Simulation summary

According to r2SCAN+rVV10, amorphous Zn0.57Ge0.23W0.2O1.63 (remark: a learned potential made the glass) has a volumetric mass density of 5.767 g/cm3, a Young modulus of 73.7 GPa, an average cation CN of 4.61, a bond length averaged over all bonds of 1.916 Å and an energy of formation from the elements of -1.84 eV atom⁻¹.

According to r2SCAN+rVV10, amorphous Zr0.57Ti0.34La0.09O1.96 (remark: a learned potential made the glass) has a volumetric mass density of 5.073 g/cm3, a Young modulus of 124 GPa, an average cation CN of 6.33, a bond length averaged over all bonds of 2.115 Å and an energy of formation from the elements of -3.57 eV atom⁻¹.